Calculated properties

NH$_2$/δ-Ni$_2$Si(100), Ni-terminated surface (lattice constants c > a > b), surface cell area 1.05 nm² / rev-vdW-DF2 / work function (1.0 per nm²): 4.48 eV / mean Bader charge per adsorbate (1.0 per nm²): -0.62 e / work function (3.8 per nm²): 3.48 eV / mean Bader charge per adsorbate (3.8 per nm²): -0.66 e / work function (5.7 per nm²): 2.90 eV / mean Bader charge per adsorbate (5.7 per nm²): -0.67 e
initially bare cubic TaN(100), after adsorbing 15.6 O per nm², 0.77 nm² cell / RPBE//r2SCAN+rVV10 (remark: a rebuilt layer, which a real surface needn't reach; r2SCAN+rVV10's magnetism here may be an artefact; the slab may be too thin; the starting surface has a lower form) / work function: 5.64 eV / change in work function from the unmodified surface: 2.70 eV
Co(0001) (clean surface), inhibitor layer of aniline (bound by aniline → C6H6N* + ½ H2), A = 1.47 nm², θ = 0.7 molecules nm⁻² / r2SCAN+rVV10 / work function: 4.20 eV
surface-bound CN on the mixed Al/Sc-terminated (111) plane of Al$_3$Sc, surface cell area 1.16 nm² / rev-vdW-DF2 (remark: the surface itself rearranges; may be far too high, as forms that rebuild the surface were set aside) / work function (6.9 per nm²): 4.89 eV / work function (7.7 per nm²): 5.10 eV / work function (8.6 per nm²): 5.32 eV
RuAl [Pm-3m], free-standing 2.95 nm thick (110) film, 14 atomic layers, with 7.9 N atoms/nm² adsorbed in an ordered layer on the top face / PBEsol on rescaled r2SCAN geometries (remark: this method missed its lab check on elements' work functions) / work function (mean of the top and bottom faces): 5.26 eV
cubic niobium [Im-3m, cubic], freestanding 2.99 nm (100) film, 18 monolayers / PBEsol on rescaled r2SCAN geometries (remark: this method missed its lab check on elements' work functions) / work function: 3.64 eV
rearranged form of bare C54-TiSi2(001), 1.57 nm² surface cell / r2SCAN+rVV10 / work function: 4.50 eV
CO adsorbed on Ru(10-15), surface cell area 1.35 nm² / rev-vdW-DF2 (remark: the surface itself rearranges; a forced packing, past saturation) / work function (18.5 per nm²): 6.25 eV / mean Bader charge per adsorbate (18.5 per nm²): -0.28 e
NO adsorbed on Rh(211), surface cell area 1.07 nm² / rev-vdW-DF2 / work function (0.9 per nm²): 5.37 eV / mean Bader charge per adsorbate (0.9 per nm²): -0.38 e / work function (3.7 per nm²): 5.76 eV / mean Bader charge per adsorbate (3.7 per nm²): -0.33 e / work function (5.6 per nm²): 5.93 eV / mean Bader charge per adsorbate (5.6 per nm²): -0.36 e
an adlayer of NH on Si-terminated Mo5Si3(110), 1.01 nm² cell / rev-vdW-DF2 (remark: the surface itself rearranges; at best metastable in rev-vdW-DF2; lies above a mixture of thinner and denser layers in rev-vdW-DF2) / work function (17.9 per nm²): 4.31 eV / mean Bader charge per adsorbate (17.9 per nm²): -1.32 e
CO adsorbed on Mo(111), surface cell area 1.2 nm² / rev-vdW-DF2 / work function (14.1 per nm²): 6.08 eV / mean Bader charge per adsorbate (14.1 per nm²): -0.54 e
Cl adlayer on the mixed Co/Si-terminated CoSi$_2$(110) surface, surface cell area 1.21 nm² / rev-vdW-DF2 / work function (6.6 per nm²): 5.03 eV / mean Bader charge per adsorbate (6.6 per nm²): -0.62 e / work function (8.2 per nm²): 4.97 eV / mean Bader charge per adsorbate (8.2 per nm²): -0.62 e / work function (9.9 per nm²): 4.81 eV / mean Bader charge per adsorbate (9.9 per nm²): -0.62 e
bare Cu(111), full inhibitor layer of acetic acid (bound by AcOH → C2H3O2* + ½ H2), 1.48 nm² cell, 6.7 molecules per nm² / r2SCAN+rVV10 / work function: 3.41 eV
cubic platinum [Fm-3m, cubic], isolated [100] wire in vacuum, 0.86 nm in diameter,, 15 atoms in one repeat length / r2SCAN on rescaled PBEsol geometries (remark: this method missed its lab check on elements' work functions) / work function: 5.33 eV
an adlayer of atomic W on W(110), 1.14 nm² cell / rev-vdW-DF2 (remark: lies above a mixture of thinner and denser layers in rev-vdW-DF2) / work function (8.8 per nm²): 4.64 eV / mean Bader charge per adsorbate (8.8 per nm²): -0.11 e / work function (10.5 per nm²): 4.75 eV / mean Bader charge per adsorbate (10.5 per nm²): -0.09 e / work function (12.3 per nm²): 4.85 eV / mean Bader charge per adsorbate (12.3 per nm²): -0.08 e
an adlayer of atomic Al on Ni(111), 0.85 nm² cell / rev-vdW-DF2 / work function (14.2 per nm²): 4.59 eV / work function (15.3 per nm²): 4.45 eV / mean Bader charge per adsorbate (15.3 per nm²): 0.60 e / work function (18.9 per nm²): 4.23 eV
pseudomorphic Rh on monolayer MoS2, 2 monolayers / r2SCAN+rVV10 / work function: 4.51 eV / shortest distance from the first layer to substrate S: 2.32 Å / Bader charge per atom of the first layer: 0.11 e / magnitude of the top layer's Hirshfeld spin moment per atom: 1.64 μB / top layer's d-band centre relative to the Fermi level: -1.65 eV
cubic iridium [Fm-3m, cubic], freestanding 0.89 nm (111) film, 4 monolayers / r2SCAN (remark: this method missed its lab check on elements' work functions) / work function: 5.56 eV
F/RuSi(110) with mixed Ru/Si termination (CsCl-type), surface cell area 0.97 nm² / rev-vdW-DF2 (remark: the surface itself rearranges; may be far too high, as forms that rebuild the surface were set aside) / work function (16.5 per nm²): 6.89 eV / mean Bader charge per adsorbate (16.5 per nm²): -0.84 e
Al grown pseudomorphically on Nb(100), 3-layer film / r2SCAN+rVV10 / work function: 4.67 eV / shortest distance from the first layer to substrate Nb: 2.78 Å / Bader charge per atom of the first layer: 0.05 e / magnitude of the top layer's Hirshfeld spin moment per atom: 0.00 μB
H-covered Al(110) at a coverage of 6.7 H atoms/nm², starting from the clean surface, 0.90 nm² surface cell / r2SCAN+rVV10 (remark: a rebuilt layer, which a real surface needn't reach; this method missed its lab check on level shifts) / work function: 4.63 eV / change in work function from the unmodified surface: 0.46 eV
RhAl [Pm-3m], free-standing 1.94 nm thick (100) film, 13 atomic layers, both faces Al-terminated / r2SCAN (remark: this method missed its lab check on elements' work functions; magnetic here, unlike the bulk, perhaps spuriously) / work function: 4.07 eV
Ag grown pseudomorphically on Ta(100), 3-layer film / r2SCAN+rVV10 / work function: 4.26 eV / shortest distance from the first layer to substrate Ta: 2.88 Å / Bader charge per atom of the first layer: -0.44 e / magnitude of the top layer's Hirshfeld spin moment per atom: 0.00 μB / top layer's d-band centre relative to the Fermi level: -4.12 eV
cyclopentadienyl (Cp) adlayer on Al/Ir-terminated IrAl(110), surface cell area 1.02 nm² / rev-vdW-DF2 (remark: a forced packing, past saturation) / work function (4.9 per nm²): 4.21 eV / mean Bader charge per adsorbate (4.9 per nm²): -0.35 e
TiN [Fm-3m], free-standing 1.91 nm thick (100) film, 9 atomic layers / r2SCAN (remark: this method missed its lab check on elements' work functions) / work function: 2.82 eV
an adlayer of atomic H on Ni/Si-terminated NiSi(111), 1.16 nm² cell / rev-vdW-DF2 / work function (7.8 per nm²): 4.88 eV / mean Bader charge per adsorbate (7.8 per nm²): -0.58 e / work function (13.0 per nm²): 4.95 eV / mean Bader charge per adsorbate (13.0 per nm²): -0.48 e / work function (15.5 per nm²): 4.80 eV / mean Bader charge per adsorbate (15.5 per nm²): -0.48 e
PtSi [Pnma], free-standing 0.57 nm diameter [010] nanowire, 6 atoms per repeat, as Pt3Si3 / r2SCAN (remark: this method missed its lab check on elements' work functions; magnetic here, unlike the bulk, perhaps spuriously) / work function: 4.70 eV
an adlayer of TaCp on Al-terminated Al3Ta(110), 1.86 nm² cell / rev-vdW-DF2 / work function (0.5 per nm²): 3.90 eV / mean Bader charge per adsorbate (0.5 per nm²): -0.42 e / work function (1.1 per nm²): 3.73 eV / mean Bader charge per adsorbate (1.1 per nm²): -0.16 e / work function (2.7 per nm²): 3.64 eV / mean Bader charge per adsorbate (2.7 per nm²): -0.28 e
tetragonal copper dialuminide [I4/mcm, tetragonal], freestanding 2.26 nm (110) film, 21 atomic planes thick, aluminum outermost on each side, initially 1.35 Å from the aluminum plane beneath / RPBE on rescaled r2SCAN geometries (remark: this method missed its lab check on elements' work functions) / work function: 4.32 eV
Ru grown pseudomorphically on Ag(100), 3-layer film / r2SCAN+rVV10 / work function: 4.62 eV / shortest distance from the first layer to substrate Ag: 2.86 Å / Bader charge per atom of the first layer: 0.01 e / magnitude of the top layer's Hirshfeld spin moment per atom: 1.55 μB / top layer's d-band centre relative to the Fermi level: -1.25 eV
Co grown pseudomorphically on Ni(100), 2-layer film / r2SCAN+rVV10 / work function: 4.52 eV / shortest distance from the first layer to substrate Ni: 2.47 Å / Bader charge per atom of the first layer: 0.07 e / magnitude of the top layer's Hirshfeld spin moment per atom: 1.95 μB / top layer's d-band centre relative to the Fermi level: -1.79 eV
overlayer of N(CH$_3$)$_2$ on Al-terminated Al$_3$Ti(110), surface cell area 1.4 nm² / rev-vdW-DF2 / work function (0.7 per nm²): 3.94 eV / mean Bader charge per adsorbate (0.7 per nm²): -0.94 e / work function (1.4 per nm²): 3.64 eV / mean Bader charge per adsorbate (1.4 per nm²): -0.94 e / work function (2.1 per nm²): 3.39 eV / mean Bader charge per adsorbate (2.1 per nm²): -0.95 e